First-principles data

crystal, space group, case, method, total net spin on aluminum atoms [electrons], total net spin on oxygen atoms [electrons]
θ-Al2O3, C2/m, "vacancy of O next to a vacancy of O, charge -1, spin 1/2, on the O site with 3 Al at a mean 1.83 Å and the O site with 3 Al at a mean 1.79 Å, about C1 symmetry", PBEsol on HSE06 geometries, 0.68, 0.32